Calculations on Ca₂ZnSi (#225) with PBEsol yield a computed band gap of 0.0 eV.
Calculations on PtI3 (C2/c) with HSE06 yield a computed band gap of 1.0 eV.
With HISS, we obtain for VPt₅Ni₆ (0 0 1) (#71) (11.3 Å film) a computed band gap of 0.0 eV.
Calculations on Rh₃Ni (#47) with HSEsol yield a computed band gap of 0.0 eV.
Calculations on the (110) surface of TaNbWRu (F-43m) (9.0 Å film) with HSE06 yield a computed band gap of 0.0 eV.
Calculations on β′-AgCd (1 1 0) (9.4 Å film) with LDA yield a computed band gap of 0.0 eV. In the lab, bulk AgCd (Pm-3m) shows a band gap of 0 eV (metallic, no gap).
With HSE06, we obtain for Nb₃W₂Mo₄ (101̄0) (#164) (15.5 Å film) a computed band gap of 0.0 eV.
With r2SCAN, we obtain for Y₂ZrIr₃ (101̄0) (#194) (14.6 Å film) a computed band gap of 0.0 eV.
Calculations on Ta₃Mo₃C₄N₂ (#3) with OFR2 yield a computed band gap of 0.0 eV.
Calculations on Sc₃SiSe₂ (1 0 0) (#71) (7.6 Å film) with HSE06 yield a computed band gap of 0.0 eV.
Calculations on Mn₃Fe₃PtNi (#99) with PBEsol yield a computed band gap of 0.0 eV.
Calculations on ScHfSn (1 0 0) (#129) (8.4 Å film) with PBEsol yield a computed band gap of 0.0 eV.
With r2SCAN, we obtain for BaMgGe (Pnma) a computed band gap of 0.3 eV.
Calculations on RhPd₈ (#139) with HSE06 yield a computed band gap of 0.0 eV.
Calculations on NiAuZn₃ (0 1 0) (#11) (7.3 Å film) with PBEsol yield a computed band gap of 0.0 eV.
With HISS, we obtain for the (110) surface of Mg4GaSn5 (P4/mmm) (9.4 Å film) a computed band gap of 0.0 eV.